Simulation summary

Compound, Symmetry, Case, Functional, Remark, Result
monoclinic HfO2, P21/c, "nearest-neighbor S_O–V_O pair, charge -1, spin 1/2, on the O site with 3 Hf at a mean 2.08 Å and the O site with 3 Hf at a mean 2.08 Å, about C1 symmetry, nucleus: O with 4 Hf at 2.14 to 2.26 Å, 2.14 Å from the atom with the most spin", DD-PBE0 on HSE06 geometries, "this charge is never the stable one; the sign means little, as η is near 1", ¹⁷O NQCC 0.27 MHz
cubic Y2O3, -, "Cu_Y center, charge -1, spin 1/2, on the Y site with 6 O at a mean 2.28 Å, about C1 symmetry, nucleus: O with 1 Cu at 2.13 Å and 3 Y at 2.24 to 2.34 Å, 2.13 Å from the atom with the most spin", r2SCAN on HSE06 geometries, -, ¹⁷O NQCC -2.97 MHz; spin density integrated over the atom's Voronoi cell 0.103 electrons
α-Al2O3, -, "Co_Al center, charge +1, spin 1/2, about C3 symmetry, nucleus: O with 4 Al at 1.83 to 1.98 Å, 3.79 Å from the atom with the most spin, mean of 3 alike", r2SCAN on HSE06 geometries, -, ¹⁷O NQCC 2.21 MHz; spin density integrated over the atom's Voronoi cell 0.002 electrons
monoclinic ZrO2, -, "Ti_Zr center, charge -1, spin 1/2, about C1 symmetry, nucleus: O with 1 Ti at 2.03 Å and 2 Zr at 2.04 to 2.11 Å, 2.03 Å from the atom with the most spin", r2SCAN on HSE06 geometries, -, ¹⁷O NQCC -1.06 MHz; spin density integrated over the atom's Voronoi cell 0.012 electrons
cassiterite (SnO2), -, "nearest-neighbor Sb_Sn–V_Sn pair, charge -2, spin 1/2, about C1 symmetry, nucleus: O with 3 Sn at 2.07 to 2.09 Å, 2.62 Å from the atom with the most spin", r2SCAN on HSE06 geometries, not fully relaxed, ¹⁷O NQCC 5.21 MHz; spin density integrated over the atom's Voronoi cell 0.088 electrons
HfSiO4, I41/amd, "nearest-neighbor P_Si–Ti_Hf pair, charge 0, spin 1/2, about C2v symmetry, nucleus: O with 1 Si at 1.63 Å, 1 Ti at 2.09 Å and 1 Hf at 2.21 Å, 2.09 Å from the atom with the most spin, mean of 2 alike", HSE06, "the sign means little, as η is near 1", ¹⁷O NQCC -2.81 MHz; asymmetry parameter of the electric-field-gradient (EFG) tensor 1
MgO, Fm-3m, "Zr on Mg's site, charge 0, spin 1, about D4h symmetry, nucleus: O with 5 Mg at 2.02 to 2.14 Å and 1 Zr at 2.21 Å, 2.21 Å from the atom with the most spin, mean of 4 alike", r2SCAN on HSE06 geometries, -, ¹⁷O NQCC -1.10 MHz; spin density integrated over the atom's Voronoi cell 0.067 electrons
hexagonal La2O3, -, "nearest-neighbor N_O–N_O pair, charge -1, spin 1/2, on the O site with 6 La at a mean 2.73 Å and the O site with 4 La at a mean 2.39 Å, about Cs symmetry, nucleus: O with 4 La at 2.37 to 2.45 Å, 3.07 Å from the atom with the most spin", r2SCAN on HSE06 geometries, this charge is never the stable one, ¹⁷O NQCC -0.56 MHz; spin density integrated over the atom's Voronoi cell 0.022 electrons
wurtzite ZnO, P63mc, "Mo_Zn center, charge +2, spin 1, about C3v symmetry, nucleus: O with 3 Zn at 1.97 Å and 1 Mo at 2.19 Å, 2.19 Å from the atom with the most spin", r2SCAN on HSE06 geometries, -, ¹⁷O NQCC 0.43 MHz; spin density integrated over the atom's Voronoi cell 0.037 electrons
bixbyite In2O3, Ia-3, "Ag on In's site, charge -1, spin 1/2, on the In site with 6 O at a mean 2.19 Å, about C2 symmetry, nucleus: O with 1 Ag at 2.12 Å and 3 In at 2.15 to 2.20 Å, 2.12 Å from the atom with the most spin, mean of 2 alike", PBEsol on HSE06 geometries, "the sign means little, as η is near 1", ¹⁷O NQCC -1.99 MHz
rutile GeO2, P42/mnm, "nearest-neighbor F_O–V_O pair, charge 0, spin 1/2, about C2v symmetry, nucleus: O with 3 Ge at 1.87 to 1.92 Å, 3.48 Å from the atom with the most spin, mean of 4 alike", r2SCAN on HSE06 geometries, -, ¹⁷O NQCC 7.79 MHz; spin density integrated over the atom's Voronoi cell 0.001 electrons
beta-Ga2O3, -, "nearest-neighbor C_O–Ti_Ga pair, charge 0, spin 1/2, on the Ga site with 6 O at a mean 2.00 Å and the O site with 3 Ga at a mean 1.87 Å, about Cs symmetry, nucleus: O with 2 Ga at 1.85 to 2.00 Å and 1 Ti at 1.92 Å, 2.89 Å from the atom with the most spin, mean of 2 alike", r2SCAN on HSE06 geometries, "this charge is never the stable one; the sign means little, as η is near 1", ¹⁷O NQCC 3.57 MHz